{"formula": "AlAs (F-43m) with Si on 3.12% of the As sites (6.8×10²⁰ cm⁻³)", "case": "periodic array of neutral dopants, at the undoped r2SCAN lattice, no spin-orbit coupling", "xc": "HSE06 on r2SCAN geometries", "remark": "this method missed its lab check", "optical effective mass of the holes [m_e]": 0.528, "unscreened plasma energy [eV]": 1.34}
{"formula": "GaP (space group F-43m) doped with 7.7×10²⁰ cm⁻³ Be occupying 3.12% of the Ga sublattice", "case": "non-SOC calculation, ordered array of neutral impurities, host at its undoped r2SCAN lattice constants", "xc": "LAK on r2SCAN geometries", "remark": "the same calculation in HSE06 missed its lab check", "optical effective mass of the holes [m_e]": 0.493, "unscreened plasma energy [eV]": 1.47}